Crystal	Symmetry	Case	Theory	Remark	Result
Hf3Si3N8	C2	-	DFT-PBEsol	doubtful	hole effective mass (harmonic mean over directions) 1.330 mₑ
InSe	R3m	2D form, 3 layers	PBE+D3(BJ)	-	hole effective mass (harmonic mean over directions) 1.518 mₑ
SnPtS2Se2	Pm	sheet, 1 layer	DFT (LDA)	-	hole effective mass (harmonic mean over directions) 0.408 mₑ
GaBAs2	P-4m2	-	DFT-PBE	-	hole effective mass (harmonic mean over directions) 0.145 mₑ
Y2InGa9N12	P1	-	DFT-PBE	doubtful	hole effective mass (harmonic mean over directions) 4.066 mₑ
MoAsF	R3m	-	PBE+D3(BJ)	doubtful	hole effective mass (harmonic mean over directions) 1.782 mₑ
ScAlIn2O6	Cm	-	DFT (LDA)	-	hole effective mass (harmonic mean over directions) 3.164 mₑ
Al2B3As5	Cm	-	DFT-PBEsol	-	hole effective mass (harmonic mean over directions) 0.252 mₑ
Al2TaNbO8	Cm	-	DFT (LDA)	-	hole effective mass (harmonic mean over directions) 2.658 mₑ
YGa2AlN4	P2/m	-	DFT-PBE	doubtful	hole effective mass (harmonic mean over directions) 0.485 mₑ
WSSe	R3m	2D form, 2 layers	DFT-PBEsol	-	hole effective mass (harmonic mean over directions) 1.089 mₑ
InGa2Al2Sb2As3	Cm	-	DFT-PBE	doubtful: the gap is so narrow that the bands may be inverted	hole effective mass (harmonic mean over directions) 0.052 mₑ
ordered WS1.5Te0.5	Pmc21	2D form, 1 layer	PBE+D3(BJ)	-	hole effective mass (harmonic mean over directions) 0.521 mₑ
Cd8TeSe7	P3m1	-	DFT-PBEsol	-	hole effective mass (harmonic mean over directions) 0.176 mₑ; G_H 13.69 GPa; Hill Young's modulus E_H 37.66 GPa; maximum phonon frequency at Γ (simulation cell) 195.5 cm-1; energy relative to the composition-weighted average of CdTe and CdSe in their P63mc forms 5.411 meV/atom; Poisson's ratio (Voigt–Reuss–Hill average) 0.376
ordered In0.5Ga0.5Se	R3m	-	optB88-vdW	-	hole effective mass (harmonic mean over directions) 0.110 mₑ
Cs3KAg4O4	Imm2	-	DFT-PBEsol	doubtful	hole effective mass (harmonic mean over directions) 2.665 mₑ
SnGe4STe4	R3m	-	DFT-PBEsol	doubtful	hole effective mass (harmonic mean over directions) 0.086 mₑ
InGa2Al3P6	P31m	-	DFT-PBE	-	hole effective mass (harmonic mean over directions) 0.304 mₑ; energy relative to the composition-weighted average of InAlP2 and GaAlP2 in their P3m1 forms -4.766 meV/atom
Li6AsPO8	Pm	-	PBE+D3(BJ)	-	hole effective mass (harmonic mean over directions) 3.681 mₑ
BiSbSTe2	R3m	-	DFT (LDA)	doubtful: the gap is so narrow that the bands may be inverted	hole effective mass (harmonic mean over directions) 0.067 mₑ
xenotime-type ScPO4	-	-	DFT-PBEsol	doubtful	hole effective mass (harmonic mean over directions) 2.431 mₑ
Hf2GeSiO8	C2/m	-	DFT-PBEsol	-	hole effective mass (harmonic mean over directions) 1.738 mₑ
Sc3Al2InN6	Pmm2	-	DFT-PBEsol	-	hole effective mass (harmonic mean over directions) 0.458 mₑ; G_H 141.7 GPa; Hill Young's modulus E_H 348.4 GPa; maximum phonon frequency at Γ (simulation cell) 713.3 cm-1; energy relative to the composition-weighted average of ScInN2 and ScAlN2 in their Pmm2 forms 31.90 meV/atom; Poisson's ratio (Voigt–Reuss–Hill average) 0.230
B4P3N	P-43m	-	GFN1-xTB (tight binding)	-	hole effective mass (harmonic mean over directions) 0.313 mₑ; G_H 159.8 GPa; Hill Young's modulus E_H 376.8 GPa; maximum phonon frequency at Γ (simulation cell) 831.2 cm-1; energy relative to the composition-weighted average of BN and BP in their F-43m forms 303.8 meV/atom
tetradymite (Bi2Te2S)	R-3m	2D form, 1 layer	PBE+D3(BJ)	-	hole effective mass (harmonic mean over directions) 0.340 mₑ
Co2NiCl5Br	Cm	-	vdW-DF2	doubtful	hole effective mass (harmonic mean over directions) 7.468 mₑ
NaSbTeSe	P2/m	-	PW91	doubtful	hole effective mass (harmonic mean over directions) 0.557 mₑ
Al2InGa5As8	Cm	-	DFT-r2SCAN	-	hole effective mass (harmonic mean over directions) 0.168 mₑ; energy relative to the composition-weighted average of In3Ga5As8 and Al3Ga5As8 in their Cm forms 1.725 meV/atom
InGaSeTe	Cm	2D form, 1 layer	optB88-vdW	doubtful	hole effective mass (harmonic mean over directions) 0.224 mₑ
V4Fe4BiSb3	P-43m	-	DFT-r2SCAN	-	hole effective mass (harmonic mean over directions) 1.190 mₑ; G_H 59.10 GPa; Hill Young's modulus E_H 158.8 GPa; energy relative to the composition-weighted average of VFeSb and VFeBi in their F-43m forms 3.700 meV/atom; Poisson's ratio (Voigt–Reuss–Hill average) 0.344; longitudinal wave velocity of the polycrystalline aggregate 5.377 km/s
SnBiSbTe4	R3m	2D form, 2 layers	rVV10	-	hole effective mass (harmonic mean over directions) 0.462 mₑ
GaAl4AsSb4	P1	-	DFT-r2SCAN	-	hole effective mass (harmonic mean over directions) 0.277 mₑ